Crystal	Symmetry	Functional	Result
Tl<sub>3</sub>ScNp<sub>2</sub>Te<sub>6</sub>	C2/m	r2SCAN+rVV10	spacing between the uppermost valence band and the next one of like spin 0.34 eV
Zr3Al	I4/mmm	r2SCAN	unscreened free-carrier plasma energy ħω_p 3.80 eV; minimum Drude plasma frequency over polarization directions 2.69 eV; energy of the lowest plasmon mode 15.80 eV; −ε′/ε″ (633 nm) 0.02; percentage of solar radiation absorbed by an opaque slab 38 %; VLT (10 nm film) 19 %
Ca2Ni4RhGe3	P-4m2	r2SCAN	magnetization M 0.06 μB/atom
Sc<sub>2</sub>Pt<sub>2</sub>InAl<sub>3</sub>	Cm	r2SCAN	single-crystal elastic constant C11 201 GPa; single-crystal elastic constant C12 77.0 GPa; single-crystal elastic constant C13 78.1 GPa; single-crystal elastic constant C22 205 GPa; single-crystal elastic constant C23 108 GPa; single-crystal elastic constant C33 153 GPa
CdTa(BF4)F6	P21/c	r2SCAN	occupation n_2p per F atom 5.5; F 2p-band center vs. VBM (occupied states) -1.62 eV
Ta2Co3Ge	P63/mmc	r2SCAN	cell volume per atom 12.9 A^3/atom
C4H8K2N4NiO10	P21/c	r2SCAN+U+rVV10	ratio of bulk modulus to shear modulus 2.01; v<sub>l</sub> 4.48 km s⁻¹; transverse sound velocity 2.45 km s⁻¹; mean acoustic wave velocity 2.74 km s⁻¹; Debye temperature (Θ<sub>D</sub>) 382 K; κ<sub>L</sub>,min 1.1 W/(m K)
TiCoNiPt	Pmmm	r2SCAN	mean Bader charge on titanium atoms 1.53 e; mean Bader charge on cobalt atoms -0.09 e; mean Bader charge on nickel atoms -0.23 e; mean Bader charge on platinum atoms -1.21 e